Calculated properties

Crystal & Symmetry & Theory & Result \\
\hline
monoclinic Sc2 Se4 Ti1 & #12 & r2SCAN & net magnetic moment μ 0.00 μB/atom \\
triclinic Mg2 O7 S2 & #2 & r2SCAN & stiffness matrix element C$_{24}$ 5.0 GPa; stiffness matrix element C$_{25}$ -0.3 GPa; stiffness matrix element C$_{26}$ -19.9 GPa; stiffness matrix element C$_{34}$ 25.3 GPa; stiffness matrix element C$_{35}$ 19.9 GPa; stiffness matrix element C$_{36}$ -10.7 GPa \\